Simulation summary

When a free-standing (101) slab of tetragonal (P42/nmc) HfO2 with 6 cation layers (indexed on a 3.6 × 3.6 × 5.2 Å cell, with 2 H2O taken up on each face, doped with 2 La for Hf and 1 O vacancy per 45 Å² cell, dopants in the outermost cation layer at the face with the lower vacuum level before doping) is calculated with one-shot HSE06 on r²SCAN+rVV10 orbitals and geometries (remark: the same calculation in r2SCAN+rVV10 missed its lab check; includes the doped film's leaving its phase; includes a lasting rearrangement of the host; the doped film is only metastable with the dopants in the middle), the relative energy of La at this site vs. the film center (negative if more stable here) is -0.582 eV per La.